Simulation summary

formula	case	functional	remark	¹⁷O quadrupole coupling constant (C_Q) [MHz]
amorphous Ga-Zn oxide (Ga:Zn = 5:1)	O atom (bonded to 4 Ga; to 3 Ga without the defect; 3.25 Å from the defect) at interstitial H (charge -1; as a hydroxyl; nearest metals Ga at 2.3 Å, Ga at 2.5 Å, Ga at 2.6 Å, Zn at 2.7 Å and Ga at 2.9 Å)	HSE06 on r2SCAN geometries	such values missed their lab check; a learned potential made the glass; metals trap two of the electrons; the sign means little, as η is near 1	-3.67